DFT results

[r²SCAN] YCuS2 (space group P3m1), on the lattice of YCuSe2 (remark: without LO-TO splitting): highest zone-center phonon = 281 cm-1
[PBEsol] AuSbSe2 (space group R-3m): volume = 30.0 Å³/atom
[GAM] AgIn3Sb2Te2 (space group P-4m2), +2% biaxial strain in the (001) plane: volume = 38.9 Å³/atom
[PBEsol] Al3PO7 (space group R3m): formation energy = -2.85 eV/atom
[r2SCAN+D3(BJ)] ordered Cd0.5Zn0.5S0.75Se0.25 (space group Cmm2), +1.2% uniaxial strain along [010]: mean electronic relative permittivity = 5.752, long-wavelength refractive index (mean over directions) = 2.398
[MGGAC] Sr2Au2BiSb (space group P-4m2): density of states within about 0.4 eV of the Fermi level = 0.065 states/eV per atom
[GLLB-SC] BaSrGe (space group F-43m): hole mass (harmonic mean over directions) = 0.724 m_e
[HISS] PdAuCu2 (space group R3m): calculated band gap = 0.00 eV